Computed values

Compound	System	Method	Remark	Smallest bonded Hf–O distance [Å]	Maximum Hf–O bond length [Å]	r(Hf_surf–N_ads) [Å]
amorphous HfO<sub>2</sub> with a surface OH density of 6.7 nm⁻²	surface Hf atom (bonded to 6 O, and to N of the adsorbate; 3.1 Å below the adsorbate-free surface's top heavy atom; one of 2 alike) beside intact adsorbed NH, coverage 0.84 per nm²	r²SCAN+rVV10	one small patch, and a learned potential made the glass; a bond of the surface opens	2.05	2.23	2.21